DFT results

Within DFT (PBE), ordered W0.5Mo0.5N [Pmm2, orthorhombic] is found to have an a of 2.869 Å, a lattice constant b of 2.878 Å, a c lattice constant of 4.976 Å, a density of 12.44 g/cm3, an avg. NN distance r_NN of 2.176 Å and a minimum first-shell distance around N of 2.159 Å.

Within PBE+U, Na4AgCoO4 [Pmn21, orthorhombic] is found to have an a of 7.227 Å, a lattice constant b of 6.756 Å and a c lattice constant of 6.119 Å.

In2GaPAs2 [P3m1, trigonal] was studied in DFT (PBEsol), where its a equals 4.156 Å, its c lattice constant equals 10.21 Å, its density equals 5.222 g/cm3, its avg. NN distance r_NN equals 2.506 Å, its minimum first-shell distance around In equals 2.539 Å and its maximum distance from In to its first-shell neighbors equals 2.640 Å.

A two-dimensional crystal of HfSTe was studied in DFT (PBE), where its a equals 3.802 Å, its avg. NN distance r_NN equals 2.669 Å and its thickness between the outermost atoms equals 3.203 Å.

Within DFT (r2SCAN), ordered Hf1.5Zr1.5N2O3 [Cm, monoclinic] (+2% [010] uniaxial strain) is found to have an a of 10.41 Å, a lattice constant b of 4.126 Å, a c lattice constant of 10.54 Å, a density of 7.050 g/cm3, an avg. NN distance r_NN of 2.080 Å and a minimum first-shell distance around Hf of 1.979 Å.

Sr2Fe2O5 [P4/mmm] (spins ferromagnetic) was studied in DFT (PBE), where its a equals 5.557 Å, its c lattice constant equals 3.725 Å, its density equals 5.297 g/cm3 and its avg. NN distance r_NN equals 2.046 Å.

VWO5 [I4mm, tetragonal] was studied in DFT (r2SCAN), where its a equals 5.095 Å, its c lattice constant equals 8.927 Å, its density equals 4.512 g/cm3 and its avg. NN distance r_NN equals 1.817 Å.

Sn3Pb3C4Ge2 [P3m1, trigonal] was studied in rev-vdW-DF2, where its a equals 3.897 Å, its c lattice constant equals 19.82 Å, its density equals 7.460 g/cm3, its avg. NN distance r_NN equals 2.308 Å, its minimum first-shell distance around Ge equals 2.570 Å and its maximum distance from Ge to its first-shell neighbors equals 2.800 Å.

In experiments on Ta2O5 (β (orthorhombic)), the density is 8.18 g/cm³ (296 K). Ta2O5 [Cmmm, orthorhombic] was studied in DFT (PBEsol), where its a equals 3.839 Å, its lattice constant b equals 13.01 Å, its c lattice constant equals 3.860 Å, its density equals 7.613 g/cm3 and its avg. NN distance r_NN equals 1.933 Å.

Ta2Nb2TiC5 [Cm, monoclinic] (under biaxial strain of -1.2% in the (010) plane) was studied in DFT (PBE), where its a equals 10.33 Å, its lattice constant b equals 3.172 Å, its c lattice constant equals 7.626 Å, its density equals 10.02 g/cm3, its avg. NN distance r_NN equals 2.180 Å and its minimum first-shell distance around Nb equals 2.176 Å.

Within DFT (PBEsol), C3Si2 [R3m] (+0.5% biaxial strain in the (0001) plane) is found to have an a of 3.006 Å, a c lattice constant of 37.48 Å, a density of 3.132 g/cm3, an avg. NN distance r_NN of 1.737 Å, a minimum first-shell distance around C of 1.530 Å and a maximum distance from C to its first-shell neighbors of 1.884 Å.

Within DFT (PBE), ordered Sc0.6In0.4N [I4/mmm, tetragonal] is found to have an a of 3.244 Å, a c lattice constant of 23.15 Å, a density of 5.924 g/cm3, an avg. NN distance r_NN of 2.260 Å, a minimum first-shell distance around Sc of 2.209 Å and a maximum distance from Sc to its first-shell neighbors of 2.331 Å.